Computed values

crystal & space group & theory & result \\
\hline
Rb2CuF6 & I4/mmm, tetragonal & r2SCAN & Cu NQCC (absolute value) 75.7 MHz; highest Cu NQR frequency 37.9 MHz \\
LiMoF6 & C2/m, monoclinic & r2SCAN+U & Mo NQCC (absolute value) 9.08 MHz; highest Mo NQR frequency 2.71 MHz \\